Simulation summary

1. Fe5Si (P-3m1): mBEEF density of electronic states g(E) within roughly 0.2 eV on either side of the Fermi level 0.701 states/eV per atom, DOS spin polarization near E_F -43.45 %, largest atomic spin magnetic moment 2.623 μB
2. Cu2ZnSiS4 (Ama2): DFT-r2SCAN electron effective mass 0.24 m_e